Simulation summary

Formula & Symmetry & Case & Functional & Remark & Result \\
\hline
amorphous phase of In-Ga-Zn-O with 1:1:2 cation stoichiometry & - & O atom (bonded to 1 In, 1 Ga and 1 Zn; 2.91 Å from the defect) at interstitial H (charge -1; as H on metal; nearest metals Zn at 1.7 Å, In at 2.0 Å, In at 2.8 Å, Zn at 3.1 Å and Ga at 3.4 Å) & LAK on r²SCAN geometries & such values missed their lab check; a learned potential made the glass; usually not the lowest form at this charge & ¹⁷O quadrupolar coupling constant C_Q 4.15 MHz \\
monoclinic ZrO2 & P21/c & Ba on Zr's site, charge -1, spin 1/2, about C1 symmetry, nucleus: Zr with 7 O at 2.02 to 2.35 Å, 2.14 Å from the atom with the most spin & r²SCAN on HSE06 geometries & this charge is never the stable one; the isotropic part lacks core polarization; in a test radical the isotropic part was over 25% off the all-electron value & axial hyperfine parameter b of ⁹¹Zr (defined by A∥ = a + 2b) -2.25 MHz \\
SiO$_{2}$(101) (α-cristobalite, OSiMe3: 2.4 nm⁻², OH: 2.4 nm⁻²) & - & Ti atom (bonded to 4 Br, and to O of the surface) of intact adsorbed TiBr4, coverage 0.61 per nm² & r²SCAN ΔSCF on r²SCAN+rVV10 geometries & its lab check passed, but had no case like this; one of several forms of this termination; its calibration, in a metal, may not carry over; less sure, as electrons probably drifted into a level that the hole pulls down; less sure for a transition metal in a compound & Ti 2p3/2 BE (vs. E$_{vac}$ of the adsorbate-free surface, one-point calibration to experiment) 462.65 eV \\
pristine (10$\bar{1}$0) surface of wurtzite ZnO & - & ordered monolayer of the phosphonic acid C11H25O3P (R-PO(OH)2 → RPO3H* + H*, R = undecyl, H* on a surface anion), 2.39 molecules per nm², 2 per cell & rev-vdW-DF2 & this kind of calculation missed its lab check; such changes were mostly too negative; protons moved, so the layer isn't quite the equation's product & work function shift relative to the uncoated surface, from the vacuum potential step in the absence of band bending -0.15 eV \\
monoclinic ordered Ga$_{0.125}$Al$_{0.875}$N & Cm, No. 8 & Pt in an interstitial position ($\mathrm{Pt_{i}}$), an ordered alloy & r2SCAN meta-GGA & - & Q$_{Bader}$(Pt), q = +4 0.64 e; Q$_{Bader}$(Pt), q = +3 0.32 e; Q$_{Bader}$(Pt), q = +2 0.04 e; Q$_{Bader}$(Pt), q = +1 -0.27 e; Q$_{Bader}$(Pt), q = 0 -0.75 e; Q$_{Bader}$(Pt), q = -1 -0.66 e \\
SiC & P63mc & In on Si's site at the C core of the Frank partial of vacancy type, 4H polytype, Burgers vector 1/4[0001], line along ⟨11-20⟩, fault plane (0001), lowest core structure found, one defect per 12.3 Å of line & r2SCAN meta-GGA & this method missed its lab check in Si & defect–dislocation interaction energy, attraction counted as positive, Fermi energy 0.57 eV above the valence band edge 2.77 eV; defect–dislocation interaction energy, attraction counted as positive, Fermi energy 1.74 eV above the valence band edge 1.78 eV \\
reaction Mo((CH3)3CN)2(N(CH3)2)2(g) + 2 SiH3N(CH3)2(g) → MoSi2(s) + 2 CH3C(CH2)CH3(g) + 4 CH3NCH2(g) + 6 H2(g) + N2(g) & - & - & ωB97M(2) with measured sublimation enthalpies and rev-vdW-DF2's formation energy of the solid & the same calculation in ωB97M-V missed its lab check & ΔH(298 K) of reaction 3.64 eV \\
monolayer SiTe (SnS type) & - & in a form with no polar shift, on its own relaxed lattice & r²SCAN+rVV10 & not checked against measurements; the gap closes away from the polar form, so it's sensitive to the k-mesh; the gap closes, so it's sensitive to the k-mesh & E − E$_{polar}$ 98.75 meV per 4-atom cell \\
initially adsorbate-free Al(111) slab with Cl added at an areal density of 14.5 nm⁻² & - & recoil ejection of AlCl from the surface, kick along the outward normal to the group fragment of 1 Al and 1 Cl as a whole with ligands that it shared with its neighbours, which has 8 Al-Al and 1 Cl-Al bonds to the surface and whose Al lies 5.68 Å below the highest atom, 0.83 nm² cell at 0 K, one trajectory after a recoil of 11.31 eV, the departing fragment being the kicked atoms with any ligands that hung on them, less any that have broken away & r²SCAN molecular dynamics & - & E$_{kin}$,n of the outgoing fragment at 377.68 fs 0.46 eV; E$_{kin}$,n of the outgoing fragment at 420.14 fs 0.47 eV; E$_{kin}$,n of the outgoing fragment at 470.41 fs 0.32 eV \\
diamond-cubic Ge & Fd$\bar{3}$m, No. 227 & Cd substitutional ($\mathrm{Cd_{Ge}}$), at the measured lattice, charge -1, spin 1/2, about Cs symmetry, nucleus: Cd with 4 Ge at 2.51 to 2.58 Å, part of the defect, 2.58 Å from the atom with the most spin & r²SCAN on HSE06 geometries & probably depends on the cell's size; sensitive to the k-mesh & ∫(ρ↑ − ρ↓) dV over the atom's Voronoi cell 0.073 electrons \\
H$_{2}$ adsorbate on Al-terminated RuAl(100) bearing 5.6 I atoms nm⁻² & - & 1.07 nm² cell & r²SCAN+rVV10//rev-vdW-DF2 & the same calculation in rev-vdW-DF2 missed its lab check on clean surfaces; a stray imaginary mode, so a lower structure may lie near & surface binding energy of the adsorbate, E$_{b}$ (negative if bound) -0.06 eV; coverage-induced change in adsorption energy from the clean surface (positive if weaker) -0.01 eV \\
aqueous conversion of [Pd(CH2N5)(CH3N5)(OH)(H2O)] (square planar, singlet, ligand bound by 2 ring N, protonated at ring N) to [Pd(CH2N5)2(H2O)2] (square planar, singlet, ligand bound by 2 ring N) & - & balanced by liquid water; ligand, in any protonation state: 5-aminotetrazolate & LC-ωPBE-D3(BJ)/SMD//B3LYP-D4 with no outer waters & not checked against measurements & standard free energy change ΔG° at 25 °C 5.8 kJ/mol \\
amorphous phase of In-Ga-Zn-O with 1:2:1 cation stoichiometry & - & O atom (bonded to 3 Ga and 1 Zn; 2.91 Å from the defect) at an O vacancy with one H 3.9 Å away (charge -1; as H on metal; the missing O was bonded to 1 In and 2 Ga; the metals nearest to the vacant site are In at 1.4 Å, Ga at 1.7 Å, Zn at 2.2 Å, Ga at 2.8 Å and Zn at 3.6 Å) & r2SCAN meta-GGA & such values missed their lab check; a learned potential made the glass; metals trap two of the electrons, and in HSE06 such forms are almost never as stable as charge +1 & ¹⁷O quadrupolar coupling constant C_Q 2.38 MHz; electric field gradient asymmetry parameter 0.68 \\
single Ga atom on freestanding InSe monolayer with one Se vacancy in the top Se layer & - & - & r²SCAN+rVV10 & this method missed its lab check & transition-state energy for penetration relative to the free atom -0.32 eV; relative energy of the pass-through transition state (zero: Ga atom in its bulk) 2.71 eV; ΔE$_{TS}$ for passing through the sheet (ref. adatom on pristine sheet) 0.71 eV \\
surface step ZrI₄* + AlCl₃* → AlCl₃I* + ZrI₃* at the Al-terminated (110) facet of D0_23-type ZrAl₃ & - & - & r²SCAN+rVV10//rev-vdW-DF2 & this method puts whole depositions too far uphill & reaction energy for separately adsorbed reactants and products 1.29 eV \\
cubic RuTi & Pm$\bar{3}$m, No. 221 & Re impurity, rich limits set by the pure elements or spontaneous vacancies, ignoring other compounds & PBEsol on r²SCAN geometries & the same calculation in r2SCAN missed its lab check; may not be converged with the cell's size; this route is in doubt & equilibrium activation energy Q for diffusion via Ti vacancies in the Ru-rich limit, measured from its lowest-energy site 6.10 eV; equilibrium E$_{a}$ for Ti-vacancy-assisted diffusion from the ground-state site, Ti-rich 10.63 eV \\